First-principles data

[hybrid DFT (HSE06)] BeCd3SeTe3 (Cm): E_f = -0.56 eV atom⁻¹
[DFT (PBEsol)] BaTiV2O8 (P-3m1): E_f = -2.80 eV atom⁻¹
[DFT-LDA] AlGeO₃ (No. 162): E_f = -2.57 eV atom⁻¹
[SCAN] Fe₂LaPN (No. 63) (remark: doubtful: it includes the strain energy of another functional's geometry): E_f = -0.76 eV atom⁻¹
[DFT (r2SCAN)] Pd₁₂WV₂ (No. 87): E_f = -0.17 eV atom⁻¹
[hybrid DFT (HSE06)] Bi₂Pd₄Sr (No. 136) (remark: doubtful: it includes the strain energy of another functional's geometry): E_f = -0.60 eV atom⁻¹
[hybrid DFT (HSE06)] Sb4Se3Te3 (Immm) (remark: doubtful: it includes the strain energy of another functional's geometry): E_f = 0.06 eV atom⁻¹
[MACE-MPA-0 (machine-learned potential)] LaCa₂SbO₆ (No. 14): E_f = -2.80 eV atom⁻¹